{"formula": "the gas-phase ligand exchange SiH2ClCH3 + SiH4 → SiH3Cl + SiH3CH3", "xc": "ωB97X-D3(BJ)", "Si–C interatomic distance for the bond that reacts in the first reactant [Å]": 1.86, "MBO(Si–C) for the reacting bond in the first reactant": 1.13, "atomic charge of Si in the first reactant from Hirshfeld population analysis [e]": 0.35, "d(Si–H) of the reacting bond in the second reactant [Å]": 1.48, "Mayer bond order in reactant 2 of the Si–H bond involved in the reaction": 0.96, "Hirshfeld charge on Si in the second reactant [e]": 0.29}
{"formula": "transition state of the gas-phase insertion Si(CH3)3(N(CH3)2) + GeH2 → CH3GeH2Si(CH3)2N(CH3)CH3", "case": "singlet path", "xc": "ωB97X-D3(BJ)", "Si-C distance (breaking bond) [Å]": 2.24, "Mayer bond order of the breaking Si–C bond": 0.54, "length of the developing silicon–germanium bond [Å]": 2.47, "MBO of the forming Si–Ge bond": 0.65, "length of the developing germanium–carbon bond [Å]": 2.24, "MBO of the forming Ge–C bond": 0.60}